DFT results

WC predicts that rock salt CsF has a hole eff. mass (directional harmonic avg.) of 1.869 m₀. GGA-PBEsol gives rhombohedral SbInSe3 (space group R3c) a hole eff. mass (directional harmonic avg.) of 0.544 m₀, a G_VRH of 7.12 GPa, a polycrystalline Young's modulus (Hill) of 20.22 GPa, an elastic stiffness constant C11 of 58.69 GPa and an elastic stiffness constant C12 of 44.18 GPa. OFR2 gives orthorhombic Zn2HfO4 (space group Cmmm) (remark: doubtful) a hole eff. mass (directional harmonic avg.) of 1.688 m₀. r2SCAN+D3(BJ) gives monoclinic NbV3O10 (space group Pm) a hole eff. mass (directional harmonic avg.) of 2.171 m₀ and a highest Γ-point phonon frequency of the simulation cell of 1023 cm⁻¹. HISS predicts that Pb3SnSe2S2 (space group C2/m) (remark: doubtful) has a hole eff. mass (directional harmonic avg.) of 0.113 m₀. GGA-PBEsol gives rhombohedral K4SeTe (space group R-3m) (remark: doubtful: two programs disagree under PBEsol) a hole eff. mass (directional harmonic avg.) of 4.353 m₀. TASK predicts that orthorhombic Ag3TaSe2Te2 (space group Cmm2) has a hole eff. mass (directional harmonic avg.) of 0.560 m₀. GGA-PBEsol predicts that cubic Ca2AuP (space group Fm-3m) (remark: doubtful: the gap is so narrow that the bands may be inverted) has a hole eff. mass (directional harmonic avg.) of 0.077 m₀.